* HNiOCl in P6_3mc, (11-20) facet, 6.6 Å film: r2SCAN+rVV10 largest atomic spin magnetic moment 1.652 Bohr magnetons
* dittmarite-type KH2MnPO5, (100) facet, 8.5 Å film: r2SCAN+SOC (remark: not the ground state) largest atomic spin magnetic moment 4.564 Bohr magnetons, largest magnitude of the atomic orbital moment μ_L 0.000 Bohr magnetons
* BaRh2F12 in P-1, two-dimensional crystal, 2 layers: r2SCAN+D3(BJ) largest atomic spin magnetic moment 1.064 Bohr magnetons
* CrGaB2O6 in R-3: TASK largest atomic spin magnetic moment 3.069 Bohr magnetons